DFT results

## Ge<sub>2</sub>MgO<sub>5</sub>Pb (space group P3m1), at 1.5 GPa
rVV10 results
cell volume per atom: 14.5 Å^3/atom